Computed values

1. hexagonal silicon carbide in P6₃mc, 4H polytype, in biaxial tension in (0001), equal strains in the plane, free along its normal: RPBE mean in-plane true stress (at 12% biaxial strain) 38.8 GPa, mean in-plane true stress (at 14% biaxial strain) 40.9 GPa, mean in-plane true stress (at 16% biaxial strain) 42.3 GPa, mean in-plane true stress (at 18% biaxial strain) 43.0 GPa, mean in-plane true stress (at 20% biaxial strain) 43.1 GPa, mean in-plane true stress (at 22% biaxial strain) 42.7 GPa
2. amorphous SiO₂ surface with an OH density of 4.1 nm⁻², reaction [C4H7O2]* + MoO2Cl2 → Cl* + [C4H7O2]MoO2Cl at a full inhibitor layer of butanoic acid (bound by nPrCOOH + OH* → C4H7O2* + H2O; 3.4 per nm²), 1.45 nm² cell, gas at 10 Pa: transition-state theory on HSE06-D3(BJ)//r²SCAN+rVV10 (remark: not checked against measurements; one patch of a glass that a learned potential made; the slab has a lower form; with estimated vibrations) log10 of the net rate per site in s⁻¹, ignoring competing reactions (250 °C) -11.7, log10 of the net rate per site in s⁻¹, ignoring competing reactions (400 °C) -9.3, log10 of the net rate per site in s⁻¹, ignoring competing reactions (550 °C) -7.7
3. gaseous GeHEt⁻, doublet, anion of: ethylhydridogermanium: ωB97X-D3(BJ) Ge-H distance (center to ligand) 1.623 Å, Ge-C distance (center to ligand) 2.052 Å, C-Ge-H angle 93 degrees
4. monoclinic zirconia in P2₁/c, silicon atom occupying a zirconium lattice site (Si_Zr), net spin 1 μB at charge +1 and 0 μB at charge 0, in a metastable form at charge 0: HSE06 (remark: it has rearranged away from the named sites; such energies were too low in their lab check) vertical emission energy if radiative (electron capture at charge +1) 2.71 eV
5. complex formed by MoCl₅ and SiH₃N(CH₃)₂ in the gas phase before they exchange ligands to produce Mo(N(CH₃)₂)Cl₄ and SiH₃Cl, doublet: ωB97M-V//ωB97X-D3(BJ) (remark: not checked against measurements) enthalpy at 298 K relative to the separated reactants -71.3 kJ/mol
6. beta-Ga2O3 in C2/m, Mn on Ga's site, on the Ga site with 6 O neighbours at a mean 2.00 Å, net spin 3 μB at charge +1 and 4 μB at charge 0: HSE06 (remark: such values missed their lab check) relaxation energy (charge +1, from the geometry of charge 0) 1.25 eV, Huang Rhys factor (charge +1, from the geometry of charge 0) 24, effective phonon energy (charge +1, along the +1/0 configuration coordinate) 48 meV, relaxation energy (charge 0, from the geometry of charge +1) 1.35 eV, Huang Rhys factor (charge 0, from the geometry of charge +1) 29, effective phonon energy (charge 0, along the +1/0 configuration coordinate) 42 meV
7. clean RuAl(110), surface Ru atom (bonded to 6 Al and 4 Ru, and to O of the adsorbate; level with the adsorbate-free surface's top heavy atom) beside intact adsorbed acetic acid, coverage 1.00 per nm²: r²SCAN ΔSCF on r²SCAN+rVV10 geometries (remark: its lab check passed, but had no case like this) core-level Ru 3d5/2 binding-energy shift (relative to the substrate's own line) -0.02 eV, initial-state part of the Ru 3d5/2 shift (relative to the substrate's own line) 0.10 eV, final-state (screening) part of the Ru 3d5/2 shift (relative to the substrate's own line) -0.12 eV
8. the gas-phase dissociative electron attachment e⁻ + Ta(tBu)Cl4 → TaCl4⁻ + tBu: B2GP-PLYP-D3(BJ)//ωB97X-D3(BJ) (remark: not checked against measurements; a ground state's spin is unsure) thermochemical threshold energy at 0 K 0.34 eV
9. near-interface N vacancy in Si₂N₂O/Si(001), 0.4 Å into the amorphous Si2N2O from interface 1, total charge +1, reaction: among the atoms of the N vacancy + H2, a step that breaks Si-Si and H-H and forms Si-H, Si-H and Si-H: HSE06 + transition-state theory with a kT/h prefactor (remark: one path at one site in one model; a more direct path may be much lower; the H2 is bound to the site; not checked against measurements) log10 of the zero-point-corrected reverse rate per second (at 125 °C) -9.7, log10 of the zero-point-corrected reverse rate per second (at 400 °C) -0.2
10. Ru(10-11) with adsorbed C₂H₅: optB88-vdW//rev-vdW-DF2 (remark: the same calculation in rev-vdW-DF2 missed its lab check) formation energy (against CH4(g) and H2(g)) 0.61 eV
11. second transition state of Ge-Si bond rupture in the wet etching of SiGe by aqueous OH⁻ (cluster model Ge(SiH₃)₂(OH)-SiH₃), 3 further explicit waters, etchant at 1 mol/L, direct path with no adduct; at this point: H transfer: B3LYP-D4/C-PCM Ge-Si distance (bond to the leaving group) 4.097 Å, magnitude of the imaginary frequency 1180 cm-1
12. O vacancy near the interface of Al₂O₃ on cation-terminated In₀.₅Ga₀.₅As(001), 0.8 Å into the amorphous Al2O3 from interface 2, the lower cation-terminated (001) face of In0.5Ga0.5As against Al2O3, at a site bonded to 1 Al + 1 Ga + 1 In: HSE06 (remark: one site in one model) net spin moment (charge state 0) 0.00 μB, shortest distance across the vacancy, Al-In (charge state 0) 2.79 Å
13. monoclinic hafnium oxide, Inᵢ diffusion, path: the lowest for long-range travel within one plane, charge +1: r2SCAN (remark: not checked against measurements) migration barrier 2.17 eV
14. (10-14) surface of CoCl₂, reaction Co* + CH3CN(g) → Co(CH3CN)* at a top Co atom (originally bonded to 5 Cl), 1.49 nm² cell: RPBE//r²SCAN+rVV10 (remark: not checked against measurements) reaction energy of the ligand's uptake -0.27 eV
15. clean Co(0001) surface, C atom (in C6H18N3Si; bonded to 3 H and N; one of 6 alike) of reacted SiH(NMe2)3 (split into C6H18N3Si (on Co) and H (on Co)), coverage 1.19 per nm²: RPBE ΔSCF on r²SCAN+rVV10 geometries (remark: not checked against measurements; other products may be lower; the hole is probably overscreened in this small cell; a charge-transfer final state, so the main line may lie higher) core-level C 1s binding-energy shift (relative to C bonded to 3 H and N in gaseous SiH(NMe2)3, after adding the adsorbate-free surface's work function) 0.00 eV
16. the reaction CH3N(CH2)CH2CH(CH3)O* + O* → CH3N(CH)CH2CH(CH3)O* + OH* on Ni(111): harmonic transition-state theory on r²SCAN+rVV10//rev-vdW-DF2 (remark: the same calculation in rev-vdW-DF2 missed its lab check on barriers) log10 of the forward rate constant in s⁻¹ (200 °C, per site at unit coverages) 3.5, log10 of the forward rate constant in s⁻¹ (300 °C, per site at unit coverages) 5.2, log10 of the forward rate constant in s⁻¹ (400 °C, per site at unit coverages) 6.5, log10 of the backward rate constant in s⁻¹ (300 °C, per site at unit coverages) 4.0
17. OSG network (SiCOH) of composition Si₂₂C₂₂O₃₃H₆₆ with as many CH3 groups as silicon atoms, reaction Si-O + H2O → Si-OH + H-O of one molecule with one Si-O bond, at one 1.62 Å bond picked for a low transition state, with the attacked Si bonded to 3 O and 1 C, and the leaving O to 2 Si at an angle of 152° to the bond: PBE0-D3(BJ) on r²SCAN+rVV10 geometries (remark: the glass is a bond-switching model) calculated gap of the cell at Γ (before the molecule comes) 7.65 eV, calculated gap of the cell at Γ (with the molecule beside it, before it reacts) 7.64 eV, calculated gap of the cell at Γ (at the transition state) 7.56 eV, calculated gap of the cell at Γ (in the product) 7.70 eV
18. β-silicon nitride in P6₃/m, mercury atom occupying a silicon lattice site (Hg_Si), in its lowest form at each charge: r2SCAN (remark: not checked against measurements) transition level above valence band (-1/-2) 1.15 eV, pressure coefficient of the transition level's height above the valence band (-1/-2) 11 meV/GPa, pressure coefficient of the transition level's depth below the conduction band (-1/-2) 3 meV/GPa
19. Cl-terminated Si(111) with one Cl per top-layer Si atom, etch step (*Si)2SiCl2 + F2(g) → (*Si)SiCl2F + *SiF (F2 breaking the Si-Si back bond; once the site has reacted with 1 Cl2), 1.15 nm² cell: transition-state theory on rev-vdW-DF2//r²SCAN+rVV10 (remark: r2SCAN+rVV10 missed its lab check on barriers; a lower path may exist; a structure isn't fully relaxed; an adsorbed atom starts beneath the surface; includes the strain of a crowded layer) log10 of the rate of crossing the barrier in s⁻¹ (from the gas at 1 Torr, per free site, 25 °C) -1.8, log10 of the rate of crossing the barrier in s⁻¹ (from the gas at 1 Torr, per free site, 250 °C) 0.5, log10 of the rate of crossing the barrier in s⁻¹ (from the gas at 1 Torr, per free site, 600 °C) 1.9, log10 of the rate constant of crossing the barrier in s⁻¹ (from the adsorbed state, 25 °C) 5.7
20. the reaction Cu(acac)* + O* → Cu* + CH3C(O)2CHC(CH3)O* on Cu(111), acac: acetylacetonate: rev-vdW-DF2 (remark: this method missed its lab check; the saddle is only one stage's, and another may be higher; DFT didn't follow the whole path) activation barrier from the separately adsorbed reactants 1.16 eV
21. cubic aluminum in Fm-3m, in biaxial tension in (110), equal strains in the plane, free along its normal: r2SCAN strain energy (at 0.8% biaxial strain) 1.1 meV/atom, strain energy (at 2% biaxial strain) 6.3 meV/atom, strain energy (at 4% biaxial strain) 23.5 meV/atom, strain energy (at 6% biaxial strain) 50.4 meV/atom, strain energy (at 8% biaxial strain) 85.2 meV/atom, strain energy (at 10% biaxial strain) 126.5 meV/atom
22. hydroxylated α-Al₂O₃(0001) surface with 15.3 bridging OH groups per nm², Al atom (in AlCl; bonded to Cl, and to 3 O of the surface) of the adsorbed product of the step O-H* + O-AlMeCl* → (O)2AlCl* + CH4 (earlier: AlMe2Cl monomer binds at O-H and loses Me as CH4), coverage 0.73 per nm²: r²SCAN ΔSCF on r²SCAN+rVV10 geometries (remark: not checked against measurements; the product may have lower forms) core-level Al 2p3/2 binding-energy shift (relative to Al bonded to 2 C and Cl in gaseous AlMe2Cl) -2.41 eV, initial-state part of the Al 2p3/2 shift (relative to Al bonded to 2 C and Cl in gaseous AlMe2Cl) -1.54 eV, final-state (screening) part of the Al 2p3/2 shift (relative to Al bonded to 2 C and Cl in gaseous AlMe2Cl) -0.87 eV
23. InGaZnO₄ in a low-density amorphous state at 5.53 g/cm³, Zn atom (bonded to 4 O; 2.87 Å from the defect) at interstitial H (charge +1; as a hydroxyl; nearest metals Ga at 2.4 Å, In at 2.7 Å, Ga at 2.8 Å, Zn at 2.9 Å and In at 3.5 Å): r2SCAN (remark: such values missed their lab check; a learned potential made the glass) quadrupole coupling C_Q of ⁶⁷Zn 26.3 MHz, field-gradient asymmetry η 0.33
24. bare C54-TiSi2(001), reaction HfCp2Me2 → Hf(C5H5)Me2* + C5H5* (HfCp2Me2 = bis(cyclopentadienyl)dimethylhafnium), 1.57 nm² cell, gas at 10 Pa: transition-state theory on optB88-vdW//r²SCAN+rVV10 (remark: r2SCAN+rVV10 missed its lab check on sticking probabilities; a lower, reacted state exists; other bonds change too; the product can fall back, so it assumes a further step that takes 1 s; the saddle may be that of another motion; the slab has a lower form) log10 of the net rate per site in s⁻¹, ignoring competing reactions (150 °C) 4.1, log10 of the net rate per site in s⁻¹, ignoring competing reactions (250 °C) 4.1, log10 of the net rate per site in s⁻¹, ignoring competing reactions (350 °C) 3.7, log10 of the net rate per site in s⁻¹, ignoring competing reactions (450 °C) 1.2